First-principles data

## amorphous Al2O3 film surface with an areal OH density of 7.2/nm², reaction O-[C3H9Si]* + WOCl4 → O-WCl4(O[C3H9Si])* at a full inhibitor layer of (dimethylamino)trimethylsilane (bound by SiMe3(NMe2) + H* → SiC3H9* + C2H7N; 2.7 per nm²), 1.11 nm² cell, gas at 10 Pa
transition-state theory on r2SCAN+rVV10 results
remark: not checked against measurements; one patch of a glass that a learned potential made; the product can fall back, so it assumes a further step that takes 1 s; the slab has a lower form; with estimated vibrations
log10 of the net rate per site in s⁻¹ at 250 °C, ignoring competing reactions: -9.9
log10 of the net rate per site in s⁻¹ at 400 °C, ignoring competing reactions: -8.3
log10 of the net rate per site in s⁻¹ at 550 °C, ignoring competing reactions: -9.1

## methylated amorphous SiO2 (a model of SiOCH), with 2.8 Si-CH3 and 1.4 OH per nm², reaction O-H* + Co(iPr-amd)2 → O-Co(iPr-amd)* + HiPr-amd (Co(iPr-amd)2 = bis(N,N'-diisopropylacetamidinato)cobalt) at a full inhibitor layer of (dimethylamino)trimethylsilane (bound by SiMe3(NMe2) + H* → SiC3H9* + C2H7N; 0.7 per nm²), 1.45 nm² cell, gas at 10 Pa
transition-state theory on r2SCAN+rVV10 results
remark: not checked against measurements; from a constrained structure, not a true saddle; its electronic state is in doubt; one patch of a glass that a learned potential made; the slab may have a lower form; with estimated vibrations
log10 of the net rate per site in s⁻¹ at 150 °C, ignoring competing reactions: -3.0
log10 of the net rate per site in s⁻¹ at 250 °C, ignoring competing reactions: -2.0
log10 of the net rate per site in s⁻¹ at 350 °C, ignoring competing reactions: -1.6

## amorphous HfO2 film surface with an areal OH density of 6.7/nm², reaction O-H* + Hf(NO3)4 → O-Hf(NO3)3* + HNO3 at a full inhibitor layer of bis(dimethylamino)dimethylsilane (bound by SiMe2(NMe2)2 + H* → SiC4H12N* + C2H7N; 1.7 per nm²), 1.19 nm² cell, gas at 10 Pa
transition-state theory on r2SCAN+rVV10 results
remark: not checked against measurements; an unconfirmed saddle; one patch of a glass that a learned potential made; with estimated vibrations
log10 of the net rate per site in s⁻¹ at 150 °C, ignoring competing reactions: 4.1
log10 of the net rate per site in s⁻¹ at 250 °C, ignoring competing reactions: 4.0
log10 of the net rate per site in s⁻¹ at 350 °C, ignoring competing reactions: 4.0

## W(110) (clean surface), reaction [C6H6N]* + Si(OH)(OtBu)3 → OH* + [C6H6N]Si(OtBu)3* (Si(OH)(OtBu)3 = tris(tert-butoxy)(hydroxy)silane) at a full inhibitor layer of aniline (bound by aniline → C6H6N* + ½ H2; 2.7 per nm²), 1.48 nm² cell, gas at 10 Pa
transition-state theory on r2SCAN+rVV10 results
remark: not checked against measurements; an unconfirmed saddle; the product can fall back, so it assumes a further step that takes 1 s; with estimated vibrations
log10 of the net rate per site in s⁻¹ at 150 °C, ignoring competing reactions: -8.2
log10 of the net rate per site in s⁻¹ at 250 °C, ignoring competing reactions: -9.4
log10 of the net rate per site in s⁻¹ at 350 °C, ignoring competing reactions: -10.6

## clean TiN(100), reaction MoO2Cl2 → MoO2Cl* + Cl* at a full inhibitor layer of p-toluidine (bound by toluidine → C7H8N* + ½ H2; 5.6 per nm²), 1.78 nm² cell, gas at 10 Pa
transition-state theory on rev-vdW-DF2//r2SCAN+rVV10 results
remark: not checked against measurements; from a constrained structure, not a true saddle; the final products' energy is unknown; the inhibitors move aside, over an unknown barrier; with estimated vibrations
log10 of the net rate per site in s⁻¹ at 250 °C, ignoring competing reactions: -40.0
log10 of the net rate per site in s⁻¹ at 400 °C, ignoring competing reactions: -31.5
log10 of the net rate per site in s⁻¹ at 550 °C, ignoring competing reactions: -26.1

## Si0.5Ge0.5(100)-(2×1), with one Cl on each dimer atom, reaction Cl* + PH2(tBu) → PH(tBu)* + HCl (PH2(tBu) = (tert-butyl)phosphine), 1.22 nm² cell, gas at 10 Pa
transition-state theory on r2SCAN+rVV10 results
remark: this method missed its lab check on sticking probabilities; a lower, reacted state exists; one random arrangement of the alloy
log10 of the net rate per site in s⁻¹ at 150 °C, ignoring competing reactions: -5.9
log10 of the net rate per site in s⁻¹ at 250 °C, ignoring competing reactions: -4.8
log10 of the net rate per site in s⁻¹ at 350 °C, ignoring competing reactions: -4.0
log10 of the net rate per site in s⁻¹ at 450 °C, ignoring competing reactions: -3.4

## Mo(110) (clean surface), reaction [C6H13S]* + MoO2Cl2 → Cl* + [C6H13S]MoO2Cl* at a full inhibitor layer of hexanethiol (bound by HexSH → C6H13S* + ½ H2; 5.9 per nm²), 1.54 nm² cell, gas at 10 Pa
transition-state theory on optB88-vdW//r2SCAN+rVV10 results
remark: not checked against measurements; from a constrained structure, not a true saddle; other bonds change too; the top may be a constrained point on the way into the layer; with estimated vibrations
log10 of the net rate per site in s⁻¹ at 250 °C, ignoring competing reactions: -20.3
log10 of the net rate per site in s⁻¹ at 400 °C, ignoring competing reactions: -15.9
log10 of the net rate per site in s⁻¹ at 550 °C, ignoring competing reactions: -13.0

## OH-covered wurtzite CoO(0001) (5.7 bridging OH/nm²) as a model for the native oxide on Co, reaction MoO2Cl2 → MoO2Cl* + Cl* at a full inhibitor layer of 3-hexyne (bound by hexyne + H* → C6H11*; 2.8 per nm²), 1.40 nm² cell, gas at 10 Pa
transition-state theory on HSE06-D3(BJ)//r2SCAN+rVV10 results
remark: not checked against measurements; from a constrained structure, not a true saddle; other bonds change too; the top may be a constrained point on the way into the layer; with estimated vibrations
log10 of the net rate per site in s⁻¹ at 250 °C, ignoring competing reactions: -9.1
log10 of the net rate per site in s⁻¹ at 400 °C, ignoring competing reactions: -7.3
log10 of the net rate per site in s⁻¹ at 550 °C, ignoring competing reactions: -6.0

## Ru(0001) (clean surface), reaction [C5H6O2]H* + Ru(acac)2(CO)2 → [C5H6O2]Ru(acac)(CO)2* + Hacac (Ru(acac)2(CO)2 = bis(acetylacetonato)dicarbonylruthenium) at a full inhibitor layer of acetylacetone (enol) (bound by Hacac → C5H7O2* + ½ H2; 2.5 per nm²), 1.57 nm² cell, gas at 10 Pa
transition-state theory on r2SCAN+rVV10 results
remark: not checked against measurements; an unconfirmed saddle; the separated products may be too high; with estimated vibrations
log10 of the net rate per site in s⁻¹ at 150 °C, ignoring competing reactions: -21.1
log10 of the net rate per site in s⁻¹ at 250 °C, ignoring competing reactions: -17.7
log10 of the net rate per site in s⁻¹ at 350 °C, ignoring competing reactions: -15.4

## amorphous Si2N2O with 1.7 NH2, 3.4 OH and 3.4 NH per nm², reaction N-H* + Mo(PhEt)2 → N-Mo(PhEt)(PhEt·H)* (Mo(PhEt)2 = bis(ethylbenzene)molybdenum), 1.18 nm² cell, gas at 10 Pa
transition-state theory on ωB97M-V//r2SCAN+rVV10 results
remark: r2SCAN+rVV10 missed its lab check on sticking probabilities; a lower path may exist; crowded by its periodic images; its edge-sharing tetrahedra may be unusually reactive; one patch of a glass that a learned potential made; the product can fall back, so it assumes a further step that takes 1 s; the slab has a lower form; with estimated vibrations
log10 of the net rate per site in s⁻¹ at 150 °C, ignoring competing reactions: -28.1
log10 of the net rate per site in s⁻¹ at 250 °C, ignoring competing reactions: -25.6
log10 of the net rate per site in s⁻¹ at 350 °C, ignoring competing reactions: -23.8
log10 of the net rate per site in s⁻¹ at 450 °C, ignoring competing reactions: -22.6

## Cu(111) (clean surface), reaction [C6H6N]* + Ru(EtCp)(dmpd) → dmpd* + [C6H6N]Ru(EtCp) (Ru(EtCp)(dmpd) = (2,4-dimethylpentadienyl)(ethylcyclopentadienyl)ruthenium) at a full inhibitor layer of aniline (bound by aniline → C6H6N* + ½ H2; 5.4 per nm²), less one molecule per cell,, 1.48 nm² cell, gas at 10 Pa
transition-state theory on r2SCAN+rVV10 results
remark: not checked against measurements; a higher saddle may lie on the way; a surface atom is drawn up, over an unknown barrier; no saddle was found; the products lie above the transition state; with estimated vibrations
log10 of the net rate per site in s⁻¹ at 150 °C, ignoring competing reactions: -52.4
log10 of the net rate per site in s⁻¹ at 250 °C, ignoring competing reactions: -42.1
log10 of the net rate per site in s⁻¹ at 350 °C, ignoring competing reactions: -35.1

## H-terminated Si(110) (one H per top-layer Si atom), reaction Si-H* + Hf(MeCp)2Me(OMe) → Si-Hf(MeCp)2(OMe)* + CH4 (Hf(MeCp)2Me(OMe) = methoxo(methyl)bis(methylcyclopentadienyl)hafnium), 1.25 nm² cell, gas at 10 Pa
transition-state theory on r2SCAN+rVV10 results
remark: this method missed its lab check on sticking probabilities
log10 of the net rate per site in s⁻¹ at 150 °C, ignoring competing reactions: -14.1
log10 of the net rate per site in s⁻¹ at 250 °C, ignoring competing reactions: -11.9
log10 of the net rate per site in s⁻¹ at 350 °C, ignoring competing reactions: -10.4
log10 of the net rate per site in s⁻¹ at 450 °C, ignoring competing reactions: -9.2